Simulation summary

Crystal  Space group  System  Theory  Remark  Result
amorphous In-Ga-Zn-O (In:Ga:Zn = 3:1:1)  -  In atom (bonded to 5 O; to 6 O without the defect; 2.46 Å from the defect) at interstitial H (charge +1; as a hydroxyl; nearest metals In at 2.5 Å, Ga at 2.6 Å, In at 2.7 Å, In at 2.7 Å and In at 2.8 Å)  r²SCAN  not checked against measurements; a learned potential made the glass; without the cell's charged background, about 0.2 eV higher per unit of positive charge; with the core hole its sign may differ  initial-state indium 1s core-electron binding energy minus its mean value in the film without defects -0.11 eV; In 1s binding energy shift in the initial-state approximation, relative to the same atom without the defect 0.26 eV
gas-phase reaction AlHI2 → AlHI + I  -  -  PBE0-D3(BJ)  -  Al-I bond length to the leaving ligand in the reactant 2.459 Å; Wiberg-Mayer bond order to the leaving group (total) 1.13; reciprocal of the compliance constant of the bond that breaks 175 N/m; Bader fragment charge of the leaving ligand before dissociation -0.74 e; vertical electronic dissociation energy (unrelaxed fragments) 365 kJ/mol
Pt(111) with 3.7 F/nm² on the terrace  -  etch step *PtF + *F → PtF2(g) (the Pt is an adatom, and takes F from the terrace), 1.07 nm² supercell  r2SCAN+rVV10  its electronic state is in doubt  ZPE correction to Ea -0.01 eV
a-In-Ga-O (cation ratio In:Ga = 1:1)  -  O atom (neighbours Ga at 1.85 Å (which has 4 O), In at 2.04 Å (4 O), In at 2.14 Å (6 O); H at 2.26 Å; 2.26 Å from the defect) at interstitial H (charge -1; as H on metal; nearest metals Ga at 1.5 Å, In at 1.9 Å, In at 3.1 Å, Ga at 3.2 Å and Ga at 3.2 Å)  LAK on r2SCAN geometries  such values missed their lab check; a learned potential made the glass; usually not the lowest form at this charge  ¹⁷O QCC (C_Q) 3.30 MHz; ηQ 0.80
monoclinic HfO2  -  palladium-for-hafnium substitution, charge 0, atom: O with 3 Hf at 2.06 to 2.11 Å, 2.8 Å from the defect  HSE06 ΔSCF on r2SCAN geometries  such values missed their lab check  O 1s BE shift referenced to the same crystallographic site in the pristine host -0.75 eV; O 1s core-level shift with respect to the site-averaged pristine bulk value -0.49 eV
breakup of the free negative ion PCl5⁻ into PCl4 and Cl⁻ fragments  -  -  ωB97M-V//ωB97X-D3(BJ)  not checked against measurements  dissociation energy at 0 K 1.60 eV
gas-phase dissociative electron attachment e⁻ + GaMe(SH) → Ga(SH) + CH3⁻  -  -  PBE0-D3(BJ)//ωB97X-D3(BJ)  not checked against measurements  minimum energy thermochemically required for the reaction at 0 K 1.27 eV
zinc-blende-type AlN alloyed with Dy at a cation fraction of 16.7%  -  0 GPa, Al40Dy8N48 quasirandom supercell, single configuration  LDA  the same calculation in HSE06 missed its lab check; 4f levels left out  computed band gap (counting any defect levels) 2.85 eV
reaction RuCp2* → Ru(cyclo[CCHCHCHCH])(Cp)* + H* on Ru(0001) precovered with 10.1 H per nm²  -  supercell area of 1.59 nm²  harmonic transition-state theory on rev-vdW-DF2  this method missed its lab check on clean surfaces' barriers; the search may have missed a lower arrangement of the layer; any barrier to entering the layer is left out; may be too fast, as any rise to the separated fragments isn't counted  decadic logarithm of the reactive sticking coefficient at 300 °C in the absence of blocking by the layer 0.0
OH-terminated amorphous InGaZnO4 (6.9 OH nm⁻²)  -  HfCl4 adsorbed on a full inhibitor layer of butanethiol (bound by BuSH + OH* → C4H9S* + H2O; 5.2 per nm²), less one molecule per cell,, lateral cell area 1.16 nm², under 10 Pa of gas  transition-state theory on r2SCAN+rVV10  not checked against measurements; one patch of a glass that a learned potential made; the slab has a lower form; with estimated vibrations  log10(θ) at adsorption-desorption equilibrium for the intact molecule, 250 °C, reactions ignored -5.5
wurtzite ZnO  -  (0001) film at +1% biaxial strain, uniform polarization reversal through the layered hexagonal structure  LDA  the same calculation in r2SCAN+rVV10 missed its lab check; real films switch at far lower fields  intrinsic Ec from the steepest slope of the path (forward) 25.5 MV/cm; intrinsic coercive field from the maximum slope of the switching path, backward 25.4 MV/cm
dissociative electron attachment to gas-phase OsS yielding S⁻ and Os  -  -  ωB97M-V//ωB97X-D3(BJ)  not checked against measurements; includes a large, rough spin-orbit shift  minimum energy thermochemically required for the reaction at 0 K 1.74 eV
Σ9 (110) twist grain boundary in bcc Mo  -  -  GGA-PBEsol  not checked against measurements  work of separation 5.10 J/m2
the reaction SiHN(CH3)2* → SiN(CH3)2* + H* on Si/Ti-terminated C54-TiSi2(131) (axes a < b < c)  -  -  optB88-vdW//rev-vdW-DF2  the same calculation in rev-vdW-DF2 missed its lab check  energy barrier for the surface reaction from the adsorbed initial state 0.45 eV
Si dangling bond with three Si back-bonds near the SiO2/Si0.75Ge0.25(001) interface, the Si0.75Ge0.25 strained to Si  -  0.8 Å into the Si0.75Ge0.25 from interface 2, total charge +1, reaction: Si-H + H in a bond of the channel → bare Si + H2  HISS + transition-state theory with a kT/h prefactor  one path at one site in one model; the H2 is bound to the site; the reactants have a lower arrangement; the same calculation in HSE06 missed its lab check  log10 kf (kf in s⁻¹, ZPE-corrected) at 125 °C 1.1; log10 kf (kf in s⁻¹, ZPE-corrected) at 400 °C 6.2
Si42C10O64 model of amorphous silicon oxycarbide containing 9 at.% carbon and no hydrogen  -  one He atom, saddle-point configuration at one amorphous cell's Si9O9 ring bottleneck, nearest atom 2.43 Å from the center in the gas-free matrix, minimum penetrant–matrix distance He–O 2.46 Å  r2SCAN+rVV10  the glass is a bond-switching model  QTAIM charge of He -0.01 e; largest single-atom displacement of the glass network 0.04 Å; deformation energy of the glass 0.01 eV
wurtzite AlN(0001) film sandwiched between O-terminated IrO2(100) electrodes under short-circuit conditions  -  8 cation planes thick, rutile IrO2 strained to fit the film, single domain, planes counted from the interface that the polarization points away from  r2SCAN+rVV10  not checked against measurements; an electrode reconstructed; an interface reacted  out-of-plane polar cation–anion displacement in cation layer 7 0.58 Å; out-of-plane polar cation–anion displacement in cation layer 8 0.41 Å
single Cu adatom at an A-type step on Cu(111) with Bi in every other edge site  -  -  transition-state theory on PBEsol with r2SCAN+rVV10's prefactor  the same calculation in r2SCAN+rVV10 missed its lab check on barriers; the adatom is metastable, as it's lower once it enters or rearranges the surface; the added element's arrangement is assumed; the prefactor is assumed, and may be tenfold off  exchange rate per path for step descent at 25 °C 260000 s⁻¹; exchange rate per path for step descent at 100 °C 6.3e+06 s⁻¹; exchange rate per path for step descent at 250 °C 2.4e+08 s⁻¹; exchange rate per path for step descent at 400 °C 1.8e+09 s⁻¹
aqueous-phase [Si(C2H5O2)(OH)3]  -  tetrahedral, singlet, ligand bound by 1 alcohol O, protonated at alcohol O; ligand, in any protonation state: ethylene glycol  B3LYP-D4/C-PCM with 12 explicit outer waters  -  mean bond length from Si to the ligand's alcohol O 1.645 Å; mean Si–OH bond distance 1.632 Å; hydrogen-bond number NHB (donor: solute, acceptor: outer waters) 3; number of hydrogen bonds accepted from outer-sphere water molecules 4
6-fold site of α-AlF3(01-12)  -  ligand transfer F* + GeCl4 → Cl* + GeFCl3, which hands Cl to a top Al atom (originally bonded to 6 F), 1.92 nm² supercell  RPBE//r2SCAN+rVV10  not checked against measurements  E_ads of the reactant prior to reaction (more negative = stronger binding) 0.33 eV; net reaction energy including product desorption, relative to the separated reactants 0.51 eV; reaction energy to the adsorbed products, referenced to the separated reactants, excluding desorption 0.34 eV; energy of the desorbed gaseous product relative to its adsorbed state 0.17 eV
fluorine-covered α-cristobalite SiO2(101) at 4.9 F atoms/nm²  -  etch step (*O)SiF3 + CF2(g) → SiF3-CF2-*O (CF2 inserting into the Si-O back bond; once the site has reacted with 2 HF), cell area 1.63 nm²  HSE06-D3(BJ)//r2SCAN+rVV10 with a CCSD(T) cluster correction  not checked against measurements  E_ads = E(surface + reactant) − E(surface) − E(reactant) -0.43 eV; reaction energy from separated reactants to product -0.63 eV
c-BN  -  oxygen-for-nitrogen substitution adjacent to a missing boron atom, charge -2, atom: B with 1 O at 1.52 Å and 3 N at 1.55 to 1.57 Å, 1.5 Å from the defect  HSE06 ΔSCF on r2SCAN geometries  such values missed their lab check, which had only other elements  ΔEB(B 1s) relative to the perfect crystal -0.30 eV
the gas-phase reaction Co(CH2CHCH2)(CO)3 → Co(CO)3 + CH2CHCH2  -  -  RPBE//PBE0-D3(BJ)  not checked against measurements  enthalpy change for the reaction at 298 K 200.3 kJ/mol
N on O's site with added H near the interface of amorphous HfO2 on amorphous InGa3Zn2O8  -  6.4 Å into the amorphous InGa3Zn2O8 from interface 1  r²SCAN  one site in one model; a metastable level in HSE06; the passivant doesn't stay bonded at the defect; its depth differs with its charge; the same calculation in HSE06 missed its lab check  Fermi level above the amorphous InGa3Zn2O8 VBM at which charge states +1 and 0 have equal formation energy 0.14 eV
Cu3AsSe4  I-42m  r²SCAN geometry  LAK  -  Sharvin conductance per unit area through the (001) plane 0.101 ×10¹⁵ S/m²; Sharvin conductance per unit area through the (100) plane 0.111 ×10¹⁵ S/m²; Sharvin conductance per unit area through the (110) plane 0.113 ×10¹⁵ S/m²; Sharvin conductance per unit area through the (101) plane 0.109 ×10¹⁵ S/m²; Sharvin conductance per unit area through the (111) plane 0.111 ×10¹⁵ S/m²
Sb in place of one Sc atom 0.2 Å below the Al/Sc-terminated Al3Sc(111) surface  -  Sb relaxes off the site  RPBE on rescaled rev-vdW-DF2 geometries  the same calculation in rev-vdW-DF2 missed its lab check on pure metals  E_subst for Sb replacing Sc, with μ(Sb) = E(SbH3, gas) − (3/2)E(H2, gas) and μ(Sc) = E(solid Sc) per atom 0.44 eV; segregation energy E_seg with respect to the same type of site at a depth of 4.9 Å (negative if this site is favoured) -2.11 eV
bixbyite In2O3  -  phosphorus-for-oxygen substitution, charge state +1, off-center P, free-carrier scattering neglected, defect concentration 1×10²⁰ cm⁻³  PBEsol (partly with r2SCAN force constants) + T-matrix and Boltzmann transport  the same calculation in r2SCAN missed its lab check on dopants that give free carriers; the defect's scattering is probably a little low  mean phonon relaxation rate due to defect scattering at 0.5 THz 0.18 ns⁻¹; mean phonon relaxation rate due to defect scattering at 1 THz 3.4 ns⁻¹; mean phonon relaxation rate due to defect scattering at 1.5 THz 25 ns⁻¹; mean phonon relaxation rate due to defect scattering at 2 THz 85 ns⁻¹; mean phonon relaxation rate due to defect scattering at 3 THz 110 ns⁻¹; mean phonon relaxation rate due to defect scattering at 4 THz 93 ns⁻¹
zinc-blende GeSi  F-43m  Mn on Si's site, in the growth that favours it most, with chemical potentials relative to the elements of -0.83 eV for Mn and 0 eV for Si  r2SCAN with HSE06 band edges  not checked against measurements  E_f(q = 0, EF = E_VBM) 2.25 eV; E_f(q = -1, EF = E_VBM) 2.82 eV; E_f(q = -2, EF = E_VBM) 3.82 eV; defect formation energy at mid-gap 2.25 eV
dissociation of adsorbed SiCl3I into SiCl3* and I* on Si-terminated t-MoSi2(112) (tetragonal)  -  -  harmonic transition-state theory on RPBE//rev-vdW-DF2  -  lg(k_rev/s⁻¹) at 300 °C, site-normalised, unit coverages -6.5; log10 of the reaction probability per incident gas molecule at 300 °C -12.1
a-Ga-Zn-O (cation ratio Ga:Zn = 2:1)  -  O atom (bonded to 3 Ga at 1.88 to 1.94 Å), defect-free quenched configuration #2  r²SCAN  such values missed their lab check; a learned potential made the glass  ¹⁷O QCC (C_Q) 5.99 MHz; ηQ 0.33
a free-standing (112) film of 8 cation layers cut from tetragonal (P42/nmc) ZrO2  -  indexed on a 3.6 × 3.6 × 5.2 Å cell, with 1 NH3 taken up on each face per 37 Å² cell  r2SCAN+rVV10  not checked against measurements; it may have no barrier to the lower form; sensitive to the arrangement of H; only metastable  average bond distance d_avg on the higher-vacuum-level face for NH2 coordinated by 1 cation 2.09 Å; mean QTAIM charge of NH2 bonded to 1 cation at the surface with the higher vacuum energy level -0.59 e; average M–O_3c bond length at the higher-vacuum-level surface 2.11 Å; mean net atomic charge from Bader analysis for oxygen bonded to 3 cations at the surface with the higher vacuum energy level -1.31 e; average bond distance d_avg on the higher-vacuum-level face for OH coordinated by 1 cation 1.94 Å; mean QTAIM charge of OH bonded to 1 cation at the surface with the higher vacuum energy level -0.65 e
one Ta atom on free-standing monolayer 1H-MoS2 with three empty S columns about one ring  -  at the transition state for passing through  r2SCAN+rVV10  -  distortion energy of the sheet 2.80 eV